harmonic transition-state theory on rev-vdW-DF2 run on the reaction Al(N(CH3)2)2(Cp)* → Al(N(CH3)2)2* + (Cp)* on Al/Co-terminated CoAl(110) (remark: this method missed its lab check on barriers; the program warned about an electronic state) finished: log10 of the rate constant of the forward reaction in s⁻¹ at 200 °C = 8.5, log10 of the rate constant of the forward reaction in s⁻¹ at 300 °C = 9.4, log10 of the rate constant of the forward reaction in s⁻¹ at 400 °C = 10.1
harmonic transition-state theory on r2SCAN+rVV10//rev-vdW-DF2 run on surface reaction C2H6_ads → C2H5_ads + H_ads on Ti5Si3(0001), Si/Ti termination (remark: the same calculation in rev-vdW-DF2 missed its lab check on barriers; run without spin, with rev-vdW-DF2's change with spin added; the program warned about an electronic state) finished: log10 of the rate constant of the forward reaction in s⁻¹ at 200 °C = 9.6, log10 of the rate constant of the forward reaction in s⁻¹ at 300 °C = 10.0, log10 of the rate constant of the forward reaction in s⁻¹ at 400 °C = 10.2, log10 kb (s⁻¹ per site, unit coverages) at 300 °C = -7.1, log10 of the reactive uptake coefficient per gas-surface collision at T = 300 °C = -1.6
harmonic transition-state theory on optB88-vdW//rev-vdW-DF2 run on surface reaction NH3(ads) + O(ads) → NH2(ads) + OH(ads) on Ni/Si-terminated NiSi(111) (remark: the same calculation in rev-vdW-DF2 missed its lab check on barriers) finished: log10 k_fwd (s⁻¹ per site, unit coverages) at 200 °C = 6.9, log10 k_fwd (s⁻¹ per site, unit coverages) at 300 °C = 7.8, log10 k_fwd (s⁻¹ per site, unit coverages) at 400 °C = 8.4, log10 kb (s⁻¹ per site, unit coverages) at 300 °C = 5.8
harmonic transition-state theory on r2SCAN+rVV10//rev-vdW-DF2 run on breakdown of MoO(OH) already adsorbed on molybdenum (111) into MoO* and OH* (remark: the same calculation in rev-vdW-DF2 missed its lab check on barriers; no saddle was found on the path) finished: log10 of the rate constant of the forward reaction in s⁻¹ at 200 °C = 6.4, log10 of the rate constant of the forward reaction in s⁻¹ at 300 °C = 7.9, log10 of the rate constant of the forward reaction in s⁻¹ at 400 °C = 9.0, log10 kb (s⁻¹ per site, unit coverages) at 300 °C = 11.0
harmonic transition-state theory on rev-vdW-DF2 run on decomposition of adsorbed cyclo[C(CH2CH3)(SiH)CHCHCHCH] to surface-bound ethylcyclopentadienyl and SiH on the silicon-terminated (011) face of IrSi (lattice constants b < a < c) (remark: this method missed its lab check on barriers; no saddle, as the path falls straight to the products) finished: log10 of the rate constant of the forward reaction in s⁻¹ at 200 °C = 7.6, log10 of the rate constant of the forward reaction in s⁻¹ at 300 °C = 8.5, log10 of the rate constant of the forward reaction in s⁻¹ at 400 °C = 9.2, log10 kb (s⁻¹ per site, unit coverages) at 300 °C = 9.3
harmonic transition-state theory on optB88-vdW//rev-vdW-DF2 run on breakdown of CH2NH2 already adsorbed on iridium (111) into CH2* and NH2* (remark: the same calculation in rev-vdW-DF2 missed its lab check on barriers) finished: log10 of the rate constant of the forward reaction in s⁻¹ at 200 °C = -4.7, log10 of the rate constant of the forward reaction in s⁻¹ at 300 °C = -1.4, log10 of the rate constant of the forward reaction in s⁻¹ at 400 °C = 0.9, log10 kb (s⁻¹ per site, unit coverages) at 300 °C = 0.6
harmonic transition-state theory on rev-vdW-DF2 run on elementary step MoN(CO)3* → Mo(CO)3* + N* over Mo/N-terminated β-Mo2N(001) (remark: this method missed its lab check on barriers) finished: log10 of the rate constant of the forward reaction in s⁻¹ at 200 °C = 8.4, log10 of the rate constant of the forward reaction in s⁻¹ at 300 °C = 9.3, log10 of the rate constant of the forward reaction in s⁻¹ at 400 °C = 9.9, log10 kb (s⁻¹ per site, unit coverages) at 300 °C = 7.5
harmonic transition-state theory on rev-vdW-DF2 run on reaction TiCl* + H* → Ti* + HCl* on Si-terminated C49-TiSi2(021) (axes a < c < b) (remark: this method missed its lab check on barriers) finished: log10 k_fwd (s⁻¹ per site, unit coverages) at 200 °C = -12.8, log10 k_fwd (s⁻¹ per site, unit coverages) at 300 °C = -8.3, log10 k_fwd (s⁻¹ per site, unit coverages) at 400 °C = -5.0, log10 kb (s⁻¹ per site, unit coverages) at 300 °C = 11.5